Rh in Fm-3m, No. 225, cleavage through a sheet of interstitial H in the (111) plane, 1 H per primitive in-plane unit cell (planar density 15.99 × 10¹⁴ cm⁻²), electrically neutral cell, fracture plane between layers originally 2.19 Å apart
functional: DFT (r2SCAN)
remark: not checked against measurements
relaxed work of separation (both faces together): 2.51 J/m²

IrO2 in P42/mnm, cleavage on the (110) plane, rutile-type structure, cut between atomic planes 0.74 Å apart, with O outermost on both sides
functional: r2SCAN+rVV10 on r2SCAN geometries
remark: not checked against measurements; may be of another magnetic state
relaxed work of separation (both faces together, in the 1×1 cell): 4.08 J/m²
rigid work of separation (both faces together, unrelaxed): 4.23 J/m²
peak traction (in rigid separation, estimated at r2SCAN's peak opening): 36.6 GPa

Mo in Im-3m, cleavage through a sheet of Au on Mo sites in the (100) plane, 2.52 Au per nm² or 1 per 4 primitive cells of the plane, neutral cell, cut between atomic planes 1.58 Å apart
functional: DFT (r2SCAN)
remark: not checked against measurements; r2SCAN probably overstates the clean faces' magnetism
relaxed work of separation (both faces together): 5.69 J/m²

LiNbO3 in R3c, No. 161, cleavage on the (10-11) plane, LiNbO3 structure type, corrugated cleavage plane, 0.60 Å interlock, both surfaces O-terminated
functional: PBEsol on rescaled r2SCAN geometries
remark: not checked against measurements; may depend on the slab's thickness; the slab may have begun to change phase, so it may depend on the thickness
relaxed work of separation (both faces together, in the 1×1 cell): 2.44 J/m²

PtSi in Pnma, No. 62, cleavage on the (011) plane, MnP prototype, lattice parameters b < a < c, cut across a 1.03 Å interplanar gap, each side ending in Si
functional: r2SCAN+rVV10 on r2SCAN geometries
remark: not checked against measurements; in r2SCAN the structure is unstable, or nearly so, even before it's strained
relaxed work of separation (both faces together, in the 1×1 cell): 3.01 J/m²
rigid work of separation (both faces together, unrelaxed): 3.45 J/m²
peak traction (in rigid separation, estimated at r2SCAN's peak opening): 24.6 GPa

CuZn in Pm-3m, No. 221, cleavage on the (111) plane, stepped cut, 4.13 × 7.15 Å cell
functional: PBEsol on rescaled r2SCAN geometries
remark: not checked against measurements; may depend on the slab's thickness
relaxed work of separation (both faces together, for the lowest structure found in r2SCAN): 3.18 J/m²

Ir in Fm-3m, No. 225, cleavage through a sheet of S on Ir sites in the (111) plane, 3.91 S atoms/nm² (1 per 4 primitive surface cells), charge-neutral supercell, cleaved between atomic layers 2.22 Å apart
functional: r2SCAN+rVV10 on r2SCAN geometries
remark: not checked against measurements
relaxed work of separation (both faces together): 4.27 J/m²

Ti2AlC in P63/mmc, cleavage on the (10-10) plane, MAX-phase structure, a corrugated cut whose sides interlock by 0.88 Å, with Al outermost on both sides
functional: RPBE on rescaled r2SCAN geometries
remark: not checked against measurements; may be of another magnetic state
relaxed work of separation (both faces together, in the 1×1 cell): 3.56 J/m²